Computed values

HSE06 run on BiI6MgTl (space group P312) finished: volume = 45 Å³ per atom